Simulation summary

Task: estimate the r2SCAN+rVV10 result for K4U3PuS8 (space group R-3m).
Answer: net magnetic moment 0.88 μB per atom

Task: estimate the r²SCAN result for Cr2GeS4 (space group Fd-3m).
Answer: net magnetic moment 0.86 μB per atom

Task: estimate the r2SCAN+U result for F6NpTl2 (space group P42/mnm, No. 136).
Answer: net magnetic moment 0.33 μB per atom

Q: What does r2SCAN+U+rVV10 give for AgBr9K3Mn2 (space group P-3m1, No. 164)?
A: The net magnetic moment is 0.60 μB per atom.

Task: estimate the r2SCAN+U+rVV10 result for ordered Cs0.5K0.5FeI4 (space group C2/m, No. 12).
Answer: net magnetic moment 0.00 μB per atom

Task: estimate the r²SCAN result for BFe2Ga2La (space group P4/mmm, No. 123).
Answer: net magnetic moment 0.00 μB per atom

Q: What does r²SCAN give for Ni6RhZn (space group P4/mmm, No. 123)?
A: The net magnetic moment is 0.60 μB per atom.

Task: estimate the r2SCAN+U result for AcBaMnO4 (space group I4mm, No. 107).
Answer: net magnetic moment 0.57 μB per atom

Q: What does r²SCAN give for Ti6Mn5Ga (space group Immm)?
A: The net magnetic moment is 0.42 μB per atom.

Task: estimate the r2SCAN+U result for FeNpO6Zn2 (space group P-1, No. 2).
Answer: net magnetic moment 0.50 μB per atom

Q: What does r2SCAN+U give for Mn6O11F (space group P1)?
A: The net magnetic moment is 0.00 μB per atom.

Task: estimate the r²SCAN result for Na3Mg2TcO6 (space group C2/m).
Answer: net magnetic moment 0.17 μB per atom

Task: estimate the r2SCAN+U result for LaMn3O12Rh4 (space group Im-3, No. 204).
Answer: net magnetic moment 0.00 μB per atom

Q: What does r2SCAN+rVV10 give for IrMnSb6 (space group C2/m, No. 12)?
A: The net magnetic moment is 0.00 μB per atom.

Task: estimate the r²SCAN result for Fe2TaTi3 (space group P4/mmm, No. 123).
Answer: net magnetic moment 0.05 μB per atom

Task: estimate the r²SCAN result for PdV (space group P4/mmm, No. 123).
Answer: net magnetic moment 0.00 μB per atom